amorphous HfO2 with 6.7 F atoms/nm², surface Hf atom (bonded to 6 O and F; 3.5 Å below the surface's top heavy atom; one of 2 alike) by HSE06 ΔSCF on r²SCAN+rVV10 geometries (remark: its lab check passed, but had no case like this; one small patch, and a learned potential made the glass; the surface is metastable, as it has a lower form; its calibration, in a metal, may not carry over; less sure for a transition metal in a compound) → vacuum-referenced Hf 4f7/2 core-level binding energy calibrated against one experimental peak 22.35 eV
cleavage of hydrogen from surface-bound C2H6, with C2H5 and H both staying adsorbed, on RuAl(100) terminated by aluminum by RPBE//rev-vdW-DF2 (remark: not checked against measurements) → energy of reaction with all species adsorbed separately 0.20 eV
amorphous InGaZnO4 of low density (5.53 g/cm³), Ga atom (with a share of the trapped electrons; neighbours O at 1.86, 1.87 and 1.94 Å; nearest metal In at 2.76 Å; 1.69 Å from the defect) at an O vacancy (charge 0; the missing O was bonded to 2 In and 2 Ga; nearest metals Ga at 1.7 Å, In at 1.8 Å, In at 2.4 Å, Ga at 2.5 Å and In at 3.3 Å) by LAK on r²SCAN geometries (remark: such values missed their lab check; a learned potential made the glass) → C_Q(⁷¹Ga) -14.7 MHz, EFG asymmetry parameter η 0.82
Al adatom on fcc Cu(110), one per surface cell, surface cell area 108 Å² by PBEsol + Boltzmann transport (remark: the same calculation in r2SCAN missed its lab check) → diffuse scattering fraction 1 - p (0 for specular scattering) 0.335, (ρ_film − ρ0)·t/2 for a thick film with two identical surfaces, averaged over current directions 4.39 μΩ cm nm, surface-scattering contribution to the resistivity–thickness product per surface, thick-film limit, current along [1-10] 3.40 μΩ cm nm, surface-scattering contribution to the resistivity–thickness product per surface, thick-film limit, current along [001] 5.39 μΩ cm nm, diffuse scattering cross-section per defect, σ_diff 24.3 Å², ρt (defective) − ρt (clean), scaled to an areal defect density of 1 nm⁻² 3.18 μΩ cm nm
Si(NH2)2(SiH3)(NHSiH3) + H3PO4 → SiH3(NH2) + Si(NH2)2(SiH3)(OP(O)(OH)2) in aqueous solution, 1 mol dm⁻³ in pure water, undissociated forms, no explicit solvent by r²SCAN-D4/SMD//B3LYP-D4 (remark: checked against only a few measurements) → ΔG at 25 °C -65.3 kJ mol⁻¹
monolayer α-In2Se3, at -4% biaxial strain, uniform polarization reversal at fixed lattice, starting with the fourfold metal below and sixfold above, s is the path length over all atoms by r²SCAN+rVV10 (remark: not checked against measurements) → voltage of the top-side vacuum with respect to the bottom-side vacuum at a path length s of 0.39 Å -1.38 V, voltage of the top-side vacuum with respect to the bottom-side vacuum at a path length s of 0.9 Å -1.24 V, voltage of the top-side vacuum with respect to the bottom-side vacuum at a path length s of 1.31 Å -1.02 V, voltage of the top-side vacuum with respect to the bottom-side vacuum at a path length s of 1.72 Å -0.69 V, voltage of the top-side vacuum with respect to the bottom-side vacuum at a path length s of 2.18 Å -0.27 V, voltage of the top-side vacuum with respect to the bottom-side vacuum at a path length s of 2.59 Å 0.05 V
aqueous cleavage of the Si-O bond of SiF3-OSO2OH (a cluster model of SiO2 in sulfuric acid) by F⁻, plus 3 explicit H2O, etchant conc. 1 M, proceeding associatively by r²SCAN-D4/SMD//B3LYP-D4 (remark: this method missed its lab check; the change with temperature is unreliable) → log₁₀(k_TST/s⁻¹) per bond (80 °C, [etchant] = 1 M) 9.8
transition state for WCl5 + cyclo[OSiH2OSiH2] → W(OSiH2OSiH2Cl)Cl4 in the gas phase, doublet path; second reactant: a molecular model of a siloxane ring of two Si; surface modeled: silica by ωB97X-D3(BJ) → d(Si–Cl) of the forming bond 2.31 Å, Mayer bond order of the forming Si-Cl bond 0.67
Pca2_1 ZrO2 (110) slab in vacuum (8 cation layers), uncapped slab with 1×2 periodicity, polar axis ∥ c by r²SCAN+rVV10 (remark: not checked against measurements) → effective coordination number (ECN) in cation layer 1 from the surface, top and bottom averaged 5.2, effective coordination number (ECN) in cation layer 2 from the surface, top and bottom averaged 6.6, effective coordination number (ECN) in cation layer 3 from the surface, top and bottom averaged 6.8, effective coordination number (ECN) in cation layer 4 from the surface, top and bottom averaged 6.8
Ga-Zn-O in the amorphous phase (Ga:Zn at. ratio 1:1), O atom (neighbours Ga at 1.83 Å (which has 5 O), Ga at 1.88 Å (5 O), Zn at 1.93 Å (5 O); 3.88 Å from the defect) at interstitial H (charge -1; as H on metal; nearest metals Zn at 1.6 Å, Ga at 2.2 Å, Ga at 2.4 Å, Ga at 2.9 Å and Ga at 3.0 Å) by HSE06 ΔSCF on r²SCAN geometries (remark: not checked against measurements; a learned potential made the glass; usually not the lowest form at this charge; without the cell's charged background, about 0.2 eV higher per unit of positive charge) → EB(O 1s) − ⟨EB(O 1s, defect-free film)⟩ -0.91 eV
Ga-Zn-O in the amorphous phase (Ga:Zn at. ratio 1:5), O atom (bonded to 4 Zn; 2.99 Å from the defect) at an O vacancy holding one H (charge -1; as H on metal; the missing O was bonded to 1 Ga and 2 Zn; nearest metals Zn at 1.8 Å, Zn at 2.1 Å, Zn at 2.7 Å, Zn at 2.7 Å and Ga at 2.9 Å) by HSE06 on r²SCAN geometries (remark: such values missed their lab check; a learned potential made the glass; metals trap two of the electrons, and in HSE06 such forms are almost never as stable as charge +1) → nuclear quadrupole coupling constant C_Q of ¹⁷O -1.64 MHz
bare Mo(110), surface Mo atom (bonded to 10 Mo, and to Cl of the adsorbate; level with the adsorbate-free surface's top heavy atom; one of 7 alike) beside the adsorbed product of the step TiCl3* → TiCl2* + Cl* (earlier: TiCl4 dissociates at its bond to Cl), coverage 0.89 per nm² by PBEsol ΔSCF on r²SCAN+rVV10 geometries (remark: its lab check passed, but had no case like this; the product may have lower forms) → Fermi-referenced Mo 3d5/2 XPS binding energy calibrated to a single measured peak 227.71 eV, molybdenum 3d5/2 core-electron binding energy shift (ΔCEBE) from the same level in the substrate -0.19 eV
Ta(NtBu)(NEt2)3 adsorbed on a free monolayer of MoS2, coverage 0.72 per nm², intact by rev-vdW-DF2//r²SCAN+rVV10 (remark: not checked against measurements) → energy of adsorption, negative when adsorption is favorable -0.99 eV
reaction of the HF2⁻ anion with Si(OSiH3)(OH)2–OH (model compound for SiO2) that cleaves the Si–O linkage in water, plus 3 explicit H2O, etchant conc. 1 M, proceeding associatively by r²SCAN-D4/SMD//B3LYP-D4 (remark: this method missed its lab check) → Gibbs free energy of the product complex relative to the separated reactants at 25 °C -8.8 kJ mol⁻¹
a-In–Ga–Zn–O with cation ratio In:Ga:Zn = 2:1:3, O atom (bonded to 3 Zn; 3.31 Å from the defect) at an O vacancy holding one H (charge -1; as H on metal; the missing O was bonded to 1 In, 2 Ga and 1 Zn; nearest metals Ga at 1.3 Å, In at 1.7 Å, Zn at 2.7 Å, Ga at 3.1 Å and Zn at 3.3 Å) by r2SCAN (remark: not checked against measurements; a learned potential made the glass; metals trap two of the electrons, and in HSE06 such forms are almost never as stable as charge +1; without the cell's charged background, about 0.2 eV higher per unit of positive charge; with the core hole its sign may differ) → initial-state chemical shift of the O 1s binding energy from its mean in the defect-free film -0.39 eV, O 1s binding energy shift in the initial-state approximation, relative to the same atom without the defect -0.23 eV
hfac* + NH3* → Hhfac* + NH2* on Rh(111), Hhfac: hexafluoroacetylacetone (enol), hfac: hexafluoroacetylacetonate by RPBE//rev-vdW-DF2 (remark: a lower minimum lies just before the saddle) → ETS − EIS, with the reactants adsorbed separately as the initial state 0.89 eV
Si dangling bond (backed by two O and one Ge) near the interface of SiO2 on Ge(001), 1.1 Å into the amorphous SiO2 from interface 2, total charge 0, reaction: Si-H → bare Si + H in a nearby bond by RPBE (remark: one path at one site in one model; the same calculation in HSE06 missed its lab check) → reaction energy 2.18 eV
V_O in amorphous In-Zn-O (In:Zn = 1:2 at. ratio), independent structural model 2 with 156 atoms by HSE06 + transition-state theory with r²SCAN prefactors (remark: a learned potential made the glass; not checked against measurements; corrected for the glass's own relaxation) → log₁₀(D / cm² s⁻¹) at 300 °C for EF = E_CBM, including trapping at q = 0 -10.5, log₁₀(D / cm² s⁻¹) at 400 °C for EF = E_CBM, including trapping at q = 0 -9.1
an isolated pair of neutral Si and Zr atoms, lowest electronic state found, spin-unrestricted by scalar-relativistic Hartree-Fock (remark: unlike r2SCAN's) → excess of α over β electrons at an interatomic distance of 2.2 Å 4
N2 on the silicon-terminated PtSi(011) surface, Miller index referred to axes b < a < c by RPBE//rev-vdW-DF2 (remark: the same calculation in rev-vdW-DF2 missed its lab check) → Ead (negative = bound) 0.04 eV, ΔEf [NH3(g)/H2(g) reference] 1.65 eV
Mg-doped monoclinic HfO2 (P21/c) with Mg on 3.12% of cation sites and charge-compensating vacancies on 1.56% of O sites, epitaxially strained to the (111) plane of the polar phase at 0% biaxial strain, in its own lowest-energy orientation, single Hf31MgO63 SQS by r²SCAN+rVV10 (remark: not checked against measurements; the monoclinic phase is strongly distorted) → orientationally averaged static dielectric constant, clamped cell 25.4, εzz(0) at fixed strain, z along the film normal, long axis ≈55° and twofold axis ≈55° from z, z within its acute angle 20.3, average ion-clamped dielectric constant ε∞ 4.49, smallest principal component of the clamped static dielectric tensor 15.2, intermediate principal static dielectric constant at constant strain 21.8, highest principal static k value at fixed strain 39.4
polar orthorhombic (Pca21) Hf0.5Zr0.5O2 with Ti on 3.12% of the cation sites, zero pressure, one Zr16Hf15TiO64 SQS by r²SCAN+rVV10 → mass density ρ 8.102 g cm⁻³, effective polar vibrational mode frequency 304 cm^-1
AlN(10-10) with one OH on each top Al and one H on each top N, with adsorbed HCl, coverage 1.08 per nm², reacted: split into Cl (unbound) and H (on O), 1 Cl-H bond opened by rev-vdW-DF2//r²SCAN+rVV10 (remark: not checked against measurements; the surface is metastable, as it has a lower form) → reaction energy for chemisorption from the gas, with reaction at the surface (negative = exothermic) -0.71 eV
a 4-layer stack of MoSe2 in AbA CaC AbA BaB stacking, sites lettered from the bottom, anions in capitals by r²SCAN+rVV10 (remark: not checked against measurements) → fraction of the CBM probability density in layer 1 from the bottom 13 %, fraction of the CBM probability density in layer 2 from the bottom 40 %, fraction of the CBM probability density in layer 3 from the bottom 33 %, fraction of the CBM probability density in layer 4 from the bottom 13 %